tetragonal In8N3As5 in I-4m2, no. 119, selenium replacing arsenic (site 1 of 2), 1/10 substitution by r2SCAN+SOC => density of states within about 0.4 eV of the Fermi level 0.097 states/eV per atom